Q: What does rSCAN give for willemite-II Si3N4 (#220)?
A: The total energy with respect to the P63/m structure is 100.4 meV atom⁻¹.